Computed values

crystal & space group & system & functional & net spin on all the In atoms [electrons] & net spin on all the O atoms [electrons] & net spin on all the Os atoms [electrons] \\
\hline
bixbyite In₂O₃ & No. 206 & point defect Os_In, net charge +2, electron spin 3/2, host In site with 6 bonds to O averaging 2.18 Å, symmetry close to S₆ & PBEsol on HSE06 geometries & 0.14 & 1.01 & 1.85 \\